Computed values

Task: estimate the PBEsol result for Sc₂BiSbS₄ (C2, #5) (remark: doubtful: the cell and its end members may not have kept one structure).
Answer: E_mix (ref. ScBiS₂ and ScSbS₂, both C2/c) -0.498 meV per atom